First-principles data

Mg$_4$Hf$_4$Cu$_3$AgCd$_4$ (P$\bar{4}$3m, #215) by PET-MAD-S 1.6 (machine-learned potential) → Voigt–Reuss–Hill shear modulus 38.68 GPa, Young's modulus (Voigt–Reuss–Hill average) 102.4 GPa, C$_{11}$ 124.9 GPa, C$_{12}$ 83.05 GPa, C$_{44}$ 58.29 GPa, ν$_H$ 0.324
ordered Ag$_2$CdSi$_{0.5}$Ge$_{0.5}$Se$_2$Te$_2$ (C2, #5) by MACE-MPA-0 (machine-learned potential) → Voigt–Reuss–Hill shear modulus 11.08 GPa, Young's modulus (Voigt–Reuss–Hill average) 30.08 GPa, ν$_H$ 0.358, longitudinal sound velocity v$_l$ (polycrystalline) 3.026 km/s, transverse elastic wave velocity in the polycrystal 1.424 km/s, Debye characteristic temperature from elastic data 153.4 K
FeCo3Si2 (C2/m) by MACE-MPA-0 (machine-learned potential) (remark: doubtful) → Voigt–Reuss–Hill shear modulus 57.63 GPa, Young's modulus (Voigt–Reuss–Hill average) 158.7 GPa, C$_{11}$ 375.9 GPa, C$_{12}$ 196.2 GPa, C$_{13}$ 110.3 GPa, C$_{33}$ 364.1 GPa
La4Al2O (I4/mmm) by MACE-MPA-0 (machine-learned potential) → Voigt–Reuss–Hill shear modulus 23.91 GPa, Young's modulus (Voigt–Reuss–Hill average) 61.93 GPa, C$_{11}$ 103.1 GPa, C$_{12}$ 37.32 GPa, C$_{13}$ 30.98 GPa, C$_{33}$ 63.48 GPa
LiSmAg$_2$P$_2$ (P$\bar{3}$m1, #164) by PET-OMat-S (machine-learned potential) → Voigt–Reuss–Hill shear modulus 36.77 GPa, Young's modulus (Voigt–Reuss–Hill average) 95.31 GPa, C$_{11}$ 169.4 GPa, C$_{12}$ 61.34 GPa, C$_{13}$ 35.21 GPa, C$_{33}$ 117.4 GPa
Cs3H2F (I4/mmm) by PET-MAD-S 1.6 (machine-learned potential) → Voigt–Reuss–Hill shear modulus 8.49 GPa, Young's modulus (Voigt–Reuss–Hill average) 20.74 GPa, total-energy difference E − E_Cmcm 1.59 meV/atom, ν$_H$ 0.221, longitudinal sound velocity v$_l$ (polycrystalline) 2.476 km/s, transverse elastic wave velocity in the polycrystal 1.481 km/s
Cd4Ga6O12S (I-43m) by SevenNet-l3i5+D3(BJ) (machine-learned potential) → Voigt–Reuss–Hill shear modulus 24.91 GPa, Young's modulus (Voigt–Reuss–Hill average) 68.59 GPa, C$_{11}$ 120.2 GPa, C$_{12}$ 79.37 GPa, C$_{44}$ 28.46 GPa, ν$_H$ 0.377
WAs (P4/nmm, #129) by GGA-PBEsol (remark: doubtful: differences from other cells or methods may come from unequal k-meshes, smearings or other settings) → Voigt–Reuss–Hill shear modulus 107.0 GPa, Young's modulus (Voigt–Reuss–Hill average) 273.2 GPa, C$_{11}$ 381.2 GPa, C$_{12}$ 165.7 GPa, C$_{13}$ 125.4 GPa, C$_{33}$ 274.9 GPa